Calculated properties

β-Ga2O3 (space group C2/m), Ca on Ga's site next to a vacancy of Ga, on the Ga site with 4 O neighbours at a mean 1.84 Å and the Ga site with 6 O neighbours at a mean 2.00 Å, net spin 2 μB at charge 0 and 1 μB at charge -1 / r2SCAN (remark: the same atoms are lower as another defect; the spin is unsure; from an extrapolated curve; such barriers missed their lab check, and real ones can be far lower) / classical electron trapping barrier from configuration-coordinate potential energy curves, defect charge 0 before capture 0.34 eV
monoclinic ZrO2, N(O) center, O site with 3 Zr ligands, mean bond length 2.09 Å, net spin moment 0 μB when the charge is +1 and 1 μB when it is 0 / DD-r²SCAN (remark: one charge is never the lowest (negative U); a lower electronic state was found; one vibration describes it poorly; the host also self-traps holes; such barriers missed their lab check, and real ones can be far lower) / classical hole trapping barrier from configuration-coordinate potential energy curves, defect charge 0 before capture 0.06 eV
rutile TiO2 (space group P42/mnm), Os(Ti) center, overall spin moment 3 μB when the defect charge is +1, 2 μB when it is 0 / HISS (remark: depends on the cell's size; the host also self-traps holes; such barriers missed their lab check, and real ones can be far lower) / classical hole trapping barrier from configuration-coordinate potential energy curves, defect charge 0 before capture 0.88 eV / Marcus hole-capture barrier, q = 0 0.88 eV
α-Al2O3 (space group R-3c), Ni on Al's site, net spin 1 μB at charge 0 and 2 μB at charge -1 / DD-r²SCAN (remark: a lower electronic state was found; from an extrapolated curve; such barriers missed their lab check, and real ones can be far lower) / classical hole trapping barrier from configuration-coordinate potential energy curves, defect charge -1 before capture 0.43 eV
α-GaN, V(Ga)-Mn(Ga) complex, overall spin moment 1 μB when the defect charge is +2, 2 μB when it is +1 / r2SCAN (remark: the spin is unsure; may be a broken-symmetry spin state; the carrier changes its orbital on the way; the carrier's state changes on the way, so the curve is extrapolated; from an extrapolated curve; such barriers missed their lab check, and real ones can be far lower) / classical electron trapping barrier from configuration-coordinate potential energy curves, defect charge +2 before capture 2.31 eV
hexagonal La2O3 (space group P-3m1), O(i) center, spin-polarized, total moment 0 μB at charge state +2 and 1 μB at charge state +1, not the lowest-energy structure but a metastable one at charge state +1 / HSE06 (remark: one charge is never the lowest (negative U); the host also self-traps holes; such barriers missed their lab check, and real ones can be far lower) / classical hole trapping barrier from configuration-coordinate potential energy curves, defect charge +1 before capture 0.40 eV
β-Si3N4, Ge(Si)-Ge(Si) complex, spin-polarized, total moment 1 μB at charge state -1 and 0 μB at charge state -2, not the lowest-energy structure but a metastable one at charge state -1 / HSE06 (remark: it has rearranged away from the named sites; one charge is never the lowest (negative U); from an extrapolated curve; such barriers missed their lab check, and real ones can be far lower) / classical hole trapping barrier from configuration-coordinate potential energy curves, defect charge -2 before capture 1.55 eV
wurtzite AlN, H(i)-Ti(Al) complex, spin-polarized, total moment 0 μB at charge state +2 and 1 μB at charge state +1, not the lowest-energy structure but a metastable one at charge state +1 / HSE06 (remark: one charge is never the lowest (negative U); the pair isn't bound at some charges; from an extrapolated curve; such barriers missed their lab check, and real ones can be far lower) / classical electron trapping barrier from configuration-coordinate potential energy curves, defect charge +2 before capture 0.95 eV